1. MgMnF3 in Pm-3m, #221: r2SCAN+U ΔE_f -2.7 eV/atom
2. LuNi4Al in Cmmm, #65: r2SCAN ΔE_f -0.5 eV/atom
3. Li2TiO3 in Fddd, #70: r2SCAN ΔE_f -2.9 eV/atom [measured: Li2TiO3 (C2/c): formation enthalpy -1670.7 kJ/mol (298.15 K)]
4. RbTaO3 in Pm-3m: r2SCAN+rVV10 ΔE_f -2.9 eV/atom